Crystal; Space group; Case; Functional; Remark; Result
Hf2N2Se; No. 194; electron carriers; HSE06 with spin–orbit coupling; -; "Seebeck coefficient α for a doping density of 1e+18/cm³ at 900 K -586 μV/K; Seebeck coefficient α for a doping density of 1e+19/cm³ at 900 K -389 μV/K; Seebeck coefficient α for a doping density of 1e+20/cm³ at 900 K -199 μV/K; Seebeck coefficient α for a doping density of 1e+21/cm³ at 900 K -65 μV/K"
Ca2GaGeN; No. 11; hole transport; r2SCAN with spin–orbit coupling; The undoped crystal's own electrons and holes change the coefficient by 10 μV/K or more up to 10¹⁹ per cm³ at 300 K, up to 10¹⁹ at 600 K and up to 10²⁰ at 900 K, and the second set's often at heavier doping and lower temperature too. Those values hang on the gap, and on giving electrons and holes the same relaxation time. r2SCAN usually makes a gap too narrow. HSE06 gives these bands a gap of 0.42 eV; "Seebeck coefficient α for a doping density of 1e+18/cm³ at 600 K 94 μV/K; Seebeck coefficient α for a doping density of 1e+19/cm³ at 600 K 124 μV/K; Seebeck coefficient α for a doping density of 1e+20/cm³ at 600 K 128 μV/K"
NbVP; No. 62; -; r2SCAN meta-GGA; -; "pressure derivative of the highest mode frequency 3.3 cm-1/GPa; γ_i of the highest-frequency mode 1.66; minimum Grüneisen coefficient of vibrational modes with wavenumbers of at least 50 cm-1 1.61; elastic bulk modulus 226 GPa"
NaFeF3; Pnma; -; r2SCAN+U; -; "first moment of the normalized sodium partial phonon density of states 182 cm-1; first moment of the normalized iron partial phonon density of states 221 cm-1; first moment of the normalized fluorine partial phonon density of states 258 cm-1"
HgGaSbTe; R3m; electrons; HSE06 with spin–orbit coupling; -; "maximum S²σ/τ at 300 K 1.1 ×10¹⁰ W/(m K² s); maximum S²σ/τ at 600 K 6.2 ×10¹⁰ W/(m K² s); maximum S²σ/τ at 900 K 18 ×10¹⁰ W/(m K² s)"
Ca3AlN3; No. 14; temp. 300 K; r2SCAN meta-GGA; -; "median mean free path Λ of thermal energy carriers 19 nm; median heat-carrier speed 3.5 km s⁻¹; median phonon lifetime (heat-carrying modes) 4.8 ps"
PbTi2O6; C2/m; at 300 K; r2SCAN meta-GGA; -; "lattice component of thermal conductivity (κ_l) 5.7 W/(m K); lattice thermal conductivity without isotope scattering 5.7 W/(m K); lattice thermal conductivity of a polycrystal with 100 nm grains 4.1 W/(m K); thermal diffusivity of the lattice 2.2 mm²/s; C_V 2.62 MJ/(m³ K); heat-capacity-weighted phonon–phonon linewidth in per cent of frequency 3.1"
MgGa2SiN4; I-42m; -; r2SCAN meta-GGA; -; computed band gap 3.3 eV
NaNiIO6; P312; electrons; r2SCAN with spin–orbit coupling; -; "maximum S²σ/τ at 300 K 13 ×10¹⁰ W/(m K² s); maximum S²σ/τ at 600 K 20 ×10¹⁰ W/(m K² s); maximum S²σ/τ at 900 K 20 ×10¹⁰ W/(m K² s)"
TiW3; No. 71; -; r2SCAN meta-GGA; -; "electrical resistivity along the a axis at 300 K 9.7 μΩ-cm; electrical resistivity along the b axis at 300 K 11 μΩ-cm; ρ_c(300 K) 16 μΩ-cm"
K2Pb3(CO3)3F2; No. 194; -; r2SCAN+rVV10; -; constant-volume specific heat capacity at 298 K 0.374 J g⁻¹ K⁻¹
BaSrMgSi2O7; No. 4; electron carriers; HSE06 with spin–orbit coupling; -; "maximum S²σ/τ at 300 K 2.8 ×10¹⁰ W/(m K² s); maximum S²σ/τ at 600 K 7.7 ×10¹⁰ W/(m K² s); maximum S²σ/τ at 900 K 14 ×10¹⁰ W/(m K² s)"